DFT results

Calculations on a shorted capacitor of polar (Pca21) ZrO2 (001) between Ti-ended TiN(111) electrodes (8 cation planes thick, rock-salt TiN strained to fit the film, abrupt single-domain model, polarization counted from cubic fluorite, with 1/2 F added for each outermost cation at its top interface, polarized away from the top interface) with spin-polarized r²SCAN+rVV10 on geometries relaxed without spin (remark: not checked against measurements; includes any change in the interface's reconstruction) yield an energy change from the stoichiometric interface (relative to F2 at 0 K, uncorrected) of -4.80 eV per F added.